With DFT (PBEsol), we obtain for K2Se2P2TeS (P1) a density of 2.955 g/cm³, a mean distance to the nearest neighbour of 2.476 Å, a lattice constant a of 6.126 Å, a lattice constant b of 6.773 Å, a lattice constant c of 7.032 Å and a mean distance from S to its nearest neighbour of 2.015 Å.

With r2SCAN meta-GGA, we obtain for Nb₆Cd₃Ag (Amm2, orthorhombic) a density of 8.867 g/cm³, a mean distance to the nearest neighbour of 2.836 Å, a lattice constant a of 4.791 Å, a lattice constant b of 4.788 Å, a lattice constant c of 16.37 Å and a mean distance from Nb to its 8 nearest neighbours of 2.854 Å.

Calculations on MoO₂I₂ (C2/c, monoclinic) with r2SCAN+rVV10 yield a density of 5.136 g/cm³, a mean distance to the nearest neighbour of 2.147 Å, a lattice constant a of 17.23 Å, a lattice constant b of 3.955 Å, a lattice constant c of 7.417 Å and a β of the conventional cell of 102.4 °.

With r2SCAN meta-GGA, we obtain for Ba₃Zn₂O₅ (Immm, orthorhombic) a density of 6.138 g/cm³, a mean distance to the nearest neighbour of 2.226 Å, a lattice constant a of 3.732 Å, a lattice constant b of 4.226 Å, a lattice constant c of 21.36 Å and a mean distance from the Zn site to its 4 nearest neighbours of 2.053 Å.

Experiment gives ScCu2In (Fm-3m) a = 6.362 Å (MnCu2Al type). With DFT (PBEsol), we obtain for Heusler ScCu₂In a density of 7.542 g/cm³, a mean distance to the nearest neighbour of 2.737 Å, a lattice constant a of 6.322 Å and a mean distance from the Sc site to its 8 nearest neighbours of 2.737 Å.

When K3As (P63/mmc) is measured, the density is 2.14 g/cm³ (hexagonal, calculated density) and a = 5.794 Å (Na3As type). Calculations on Na3As-type K₃As with HSE06 hybrid DFT yield a density of 2.121 g/cm³, a mean distance to the nearest neighbour of 3.376 Å, a lattice constant a of 5.811 Å, a lattice constant c of 10.29 Å and a mean distance from the As site to its 11 nearest neighbours of 3.596 Å.

With r2SCAN meta-GGA, we obtain for LaPt₂Zn₃ (P6/mmm, hexagonal) a density of 11.07 g/cm³, a mean distance to the nearest neighbour of 2.717 Å, a lattice constant a of 5.461 Å, a lattice constant c of 4.210 Å and a mean distance from the La site to its 18 nearest neighbours of 3.350 Å.

Calculations on YAlTe₃ (P2₁/m, monoclinic) with r2SCAN meta-GGA yield a density of 4.574 g/cm³, a mean distance to the nearest neighbour of 2.765 Å, a lattice constant a of 8.024 Å, a lattice constant b of 4.234 Å, a lattice constant c of 10.66 Å and a β of the conventional cell of 90.79 °.